tetragonal CrFe2Ni (space group No. 119) by r²SCAN -> μ_0M_s 0.73 T, spin polarization ratio at the Fermi level -48 %
orthorhombic CrRu4V3 (space group No. 47) by r²SCAN -> μ_0M_s 0.48 T, spin polarization ratio at the Fermi level 66 %